r²SCAN predicts that BiCu4In3SbSn3 (Pm) has a volume of 22.3 Å³/atom.